Simulation summary

Formula & Symmetry & Functional & Remark & Magnetic moment [μB/atom] \\
\hline
Cs2NiAs2 & Immm & r2SCAN meta-GGA & the magnetic order is undecided & 0.0 \\
Ca3Ni & Pnma & DFT (PBE) & - & 0.0 \\
NaAlP$_{2}$ & I$\bar{4}$m2, tetragonal & r2SCAN meta-GGA & - & 0.0 \\
cinnabar-type mercury(II) selenide & P3$_{1}$21, trigonal & optB86b-vdW & - & 0.0 \\
rhombohedral bismuth(III) iodide & - & HSE06+D3 & - & 0.0 \\
Os$_{3}$As$_{4}$Te$_{2}$ & P2$_{1}$/c, monoclinic & r2SCAN+rVV10 & - & 0.0 \\
double perovskite WCdBa$_{2}$O$_{6}$ & Fm$\bar{3}$m, cubic & r2SCAN meta-GGA & - & 0.0 \\
Li$_{3}$OF & Cmcm, orthorhombic & r2SCAN meta-GGA & - & 0.0 \\
Ca$_{4}$Ni$_{5}$Si$_{10}$ & Immm, orthorhombic & r2SCAN meta-GGA & - & 0.0 \\
vacancy-ordered double perovskite PdCs$_{2}$I$_{6}$ & - & r2SCAN meta-GGA & - & 0.0 \\
SrLaRu$_{4}$As$_{4}$ & P4/mmm, tetragonal & r2SCAN meta-GGA & - & 0.0 \\
delta-tantalum oxide nitride & - & r2SCAN meta-GGA & - & 0.0 \\
CuAlO2 & I-4m2 & r2SCAN meta-GGA & - & 0.0 \\
lithium scandium bromide & C2, monoclinic & r2SCAN+rVV10 & - & 0.0 \\
Zr$_{5}$ZnGa$_{2}$ & Cmcm, orthorhombic & r2SCAN meta-GGA & - & 0.2 \\
Cs$_{2}$CoO$_{2}$ & C2/c, monoclinic & r2SCAN meta-GGA & - & 0.0 \\
AgCuHgI$_{4}$ & I$\bar{4}$, tetragonal & r2SCAN+rVV10 & - & 0.0 \\
Ti3Be5 & P4/mmm & r2SCAN meta-GGA & - & 0.1 \\
Ba$_{2}$Lu$_{2}$O$_{5}$ & Pmma, orthorhombic & HSE06 hybrid DFT & - & 0.0 \\
RbCu2As4 & Fddd & r2SCAN+rVV10 & - & 0.0 \\
NpRu$_{2}$Ge$_{2}$ & I4/mmm, tetragonal & r2SCAN meta-GGA & - & 0.0 \\
Cs$_{4}$BaBr$_{6}$ & R$\bar{3}$c, rhombohedral & r2SCAN+rVV10 & - & 0.0 \\
POF2 & P21 & r2SCAN+D4 & - & 0.0 \\
ammonium chloride & F$\bar{4}$3m, cubic & DFT (PBE) & - & 0.0 \\
Ti$_{4}$Ni$_{5}$Ge$_{4}$ & P$\bar{4}$3m, cubic & DFT (PBE) & - & 0.0 \\
AgCuNiF$_{6}$ & Pc, monoclinic & r2SCAN+U & - & 0.0 \\
ordered Rb$_{0.5}$Li$_{2.5}$OF & C222, orthorhombic & DFT (PBE) & - & 0.0 \\
NaYSe$_{2}$ & P2/m, monoclinic & r2SCAN meta-GGA & - & 0.0 \\
KNi5SiAs2 & P4/mmm & r2SCAN meta-GGA & - & 0.0 \\
Be$_{4}$MoO$_{3}$N$_{2}$ & P3m1, trigonal & r2SCAN meta-GGA & - & 0.0 \\
K$_{5}$Cu$_{2}$Cl$_{8}$ & Immm, orthorhombic & r2SCAN+rVV10 & the magnetic order is undecided & 0.1 \\
YPt$_{2}$Sn$_{2}$ & P2$_{1}$/m, monoclinic & r2SCAN meta-GGA & - & 0.0 \\